| compound | symmetry | case | theory | result |
|---|---|---|---|---|
| Y4Ag3Zn | P4/mmm | Sn substituting for Zn, 1 in 4 | DFT-HSE06 | electronic DOS in a window of about ±0.4 eV centered on the Fermi energy 0.575 states/eV per atom |
| monoclinic CdCl$_{2}$OPb(001) surface | P2$_{1}$/c | slab thickness = 8.9 Å | TASK | calculated energy gap 3.5 eV |